Simulation summary

formula; system; theory; remark; quadrupole coupling C_Q of ⁷¹Ga [MHz]
amorphous Ga-Zn mixed oxide with a molar Ga-to-Zn ratio of 5:1; "Ga atom (bonded to 5 O; 2.56 Å from the defect) at interstitial H (charge -1; as a hydroxyl; nearest metals Ga at 2.3 Å, Ga at 2.5 Å, Ga at 2.6 Å, Zn at 2.7 Å and Ga at 2.9 Å)"; LAK on r2SCAN geometries; "such values missed their lab check; a learned potential made the glass; metals trap two of the electrons"; -13.4